| formula | symmetry | system | functional | remark | result |
|---|---|---|---|---|---|
| Ru(acac)2(CO)2 adsorbed on Ru(0001) precovered with 5.0 CH3 per nm² | - | 1.59 nm² cell, acac: acetylacetonate | rev-vdW-DF2 | - | total net Bader charge summed over the adsorbate atoms -1.21 e; Δφ on adsorption -0.03 eV; largest harmonic frequency of the adsorbed species 3111 cm^-1 |
| the reaction cyclo[C(CH2CH3)(SiCl)CHCHCHCH]* → (EtCp)* + SiCl* on Co/Si-terminated CoSi2(110) | - | - | rev-vdW-DF2 | this method missed its lab check | activation energy from the adsorbed reactant 0.70 eV |
| ferroelectric orthorhombic hafnium dioxide | - | yttrium–hydrogen complex (Y_Hf–H_i), charge -1, spin 1/2, about C1 symmetry, nucleus: O with 1 H at 1.53 Å, 2 Hf at 2.07 to 2.14 Å and 1 Y at 2.19 Å, 1.53 Å from the atom with the most spin | DD-PBE0 on HSE06 geometries | this charge is never the stable one; the electron may be partly the host's own | isotropic ¹⁷O hyperfine constant A_iso -124 MHz; axial component of the ¹⁷O hyperfine tensor, (A∥ − A_iso)/2 -43.9 MHz; ¹⁷O quadrupolar coupling constant CQ -3.95 MHz; spin density integrated over the atom's Voronoi cell 0.267 electrons |
| hydroxylated α-cristobalite SiO2(101) (single silanols, 4.9 OH/nm²) | - | band of the antisymmetric deformation of CH3 bonded to Si (4 modes per cell) at the reacting site after the step O-H* + SiMe3(NEt2) → O-SiMe2(NEt2)* + CH4, 1.6 nm² per periodic cell | rev-vdW-DF2 | such values missed their lab check in r2SCAN+rVV10; the product may have lower forms | intensity-weighted mean harmonic frequency 1408 cm^-1 |
| Ge segregant at the O-terminated Ir(111)/SiO2(0001) coincidence interface (SiO2 as α-quartz) | - | most favorable segregation site, 1 solute per 0.83 nm², supercell with 13:4 surface cells, rotation angle 13.9°, in-plane strains in SiO2 of -0.4% and -0.4% | r²SCAN | an idealized interface, with no sites tried inside the SiO2; the partner has distorted | solute-to-nearest-O distance for the Ge solute 1.77 Å; solute-to-nearest-Ir distance for the Ge solute 2.40 Å; QTAIM charge of the Ge solute 1.62 e; site volume of the Ge solute from Voronoi tessellation 11.9 Å^3 |
| a single S adatom on Ti(0001) | - | - | transition-state theory on PBEsol | the same calculation in r2SCAN+rVV10 missed its lab check on barriers; the program warned about an electronic state; the prefactor is assumed, and may be tenfold off | single-path hopping rate in the most favorable direction at 25 °C 4.7e+08 s⁻¹; single-path hopping rate in the most favorable direction at 100 °C 3.9e+09 s⁻¹; single-path hopping rate in the most favorable direction at 250 °C 4.9e+10 s⁻¹; single-path hopping rate in the most favorable direction at 400 °C 2.1e+11 s⁻¹ |
| amorphous In-Ga-Zn oxide (In:Ga:Zn = 5:1:6) | - | In atom (neighbours O at 2.01, 2.06, 2.11 and 2.16 Å; nearest metal Zn at 2.92 Å; 2.59 Å from the defect) at an O vacancy (charge +2; the missing O was bonded to 2 In and 1 Ga; nearest metals Ga at 1.8 Å, In at 2.4 Å, In at 2.6 Å, Zn at 3.2 Å and In at 3.5 Å) | r²SCAN | such values missed their lab check, which had only other elements; a learned potential made the glass; the sign means little, as η is near 1 | ¹¹⁵In NMR quadrupolar coupling parameter C_Q -347 MHz; ηQ 0.93 |
| isolated Os adatom on Cl-covered Si(111) (Cl bound 1:1 to the top-layer Si atoms) | - | - | r2SCAN+rVV10 | this method missed its lab check on metal adatoms; the adatom is metastable, as it's lower once it enters or rearranges the surface; it lies within the top layers, so is no ordinary adatom | adsorption energy referenced to the isolated gas-phase atom (negative if bound) -5.097 eV |
| the reaction SiH4* → SiH3* + H* on Mo(110) precovered with 6.2 I per nm² | - | 1.12 nm² cell | rev-vdW-DF2 | this method missed its lab check on clean surfaces' barriers; the layer rearranges into a higher form than its reference, and a lower one may exist; it may split as it lands; the saddle is mainly another motion than the bond's breaking | activation energy from the adsorbed reactant 0.25 eV |
| a P vacancy with added F near the interface of pseudomorphic In0.5Ga0.5As on InP(001) | - | 2.3 Å into the InP from interface 1 | r²SCAN | one site in one model; not checked against measurements | F binding energy at fixed charge state q = +2 (free-atom reference, positive = bound) 5.61 eV; F binding energy at fixed charge state q = +1 (free-atom reference, positive = bound) 4.63 eV; energy gain upon attaching an isolated fluorine atom with the electron chemical potential at the VBM of In0.5Ga0.5As 4.91 eV |
| a-Ga-Zn-O (cation ratio Ga:Zn = 5:1) | - | Ga atom (bonded to 4 O; 3.76 Å from the defect) at interstitial H (charge -1; as a hydroxyl; nearest metals Ga at 2.4 Å, Ga at 2.5 Å, Ga at 2.6 Å, Ga at 2.6 Å and Ga at 2.9 Å) | r²SCAN | not checked against measurements; a learned potential made the glass; metals trap two of the electrons; includes a lasting rearrangement of the glass; without the cell's charged background, about 0.2 eV higher per unit of positive charge; with the core hole its sign may differ | initial-state Ga 1s core-level binding energy shift relative to the Ga average in the defect-free film -0.19 eV; initial-state Ga 1s core-level binding energy shift relative to the same atom in the defect-free structure -0.19 eV |
| In-Ga-Zn oxide (amorphous, 10:1:1 metal atomic ratio) | - | O atom (bonded to 2 In and 1 Ga; 3.40 Å from the defect) at an O vacancy (charge +2; the missing O was bonded to 2 In and 1 Zn; nearest metals Zn at 1.7 Å, In at 2.5 Å, In at 2.6 Å, In at 3.4 Å and In at 3.5 Å) | r²SCAN | not checked against measurements; a learned potential made the glass; without the cell's charged background, about 0.2 eV higher per unit of positive charge; with the core hole its sign may differ | initial-state O 1s core-level binding energy shift relative to the O average in the defect-free film -0.03 eV; initial-state O 1s core-level binding energy shift relative to the same atom in the defect-free structure 0.33 eV |
| hydrogenated amorphous silicon, with 10% H (modelled as H12Si108) | - | reaction Si-Si + HCl → Si-Cl + H-Si of one molecule with one Si-Si bond, at one 2.33 Å bond picked for a low transition state, with the attacked Si bonded to 4 Si, and the leaving Si to 4 Si at angles of 89°, 111° and 134° to the bond | rev-vdW-DF2 on r2SCAN+rVV10 geometries | barely checked against measurements; a learned potential made the glass; other bonds change too; some cells of the glass have a lower form; probably about 0.2 eV too low, to judge by coupled cluster on molecules | reaction barrier measured from the free molecule and the empty glass 0.08 eV |
| initially bare ZrN(100), after adsorbing 7.2 I per nm² | - | reaction HI(g) → I(surface) + 1/2 H2(g), 0.84 nm² cell | r2SCAN+rVV10 | not checked against measurements | average reaction energy from zero to this coverage -2.04 eV |
| TS2 structure for aqueous-phase Si–O scission of Si(OSiH3)(OH)2-OSiH3 (a molecular model of SiO2) by the OH⁻ anion | - | 6 further explicit waters, etchant at 1 mol/L, associative path; at this point: Si-O breaks | ωB97M-V/SMD//B3LYP-D4 | - | Wiberg bond index of the Si–O bond to the leaving group 0.22; charge of the central Si in Knizia's intrinsic atomic orbital scheme 1.89 e; leaving-oxygen IAO charge -1.05 e |
| Mo2C (molybdenum hemicarbide) | Pbcn, orthorhombic | fluorine trapped by the molybdenum vacancy, F coordinated by 3 Mo and 1 C, vacancy formation energy included, F from HF releasing H2, removed Mo referenced to elemental Mo | r²SCAN | not checked against measurements | solution energy without ZPE correction 3.32 eV; E_sol (with ZPE) 3.26 eV |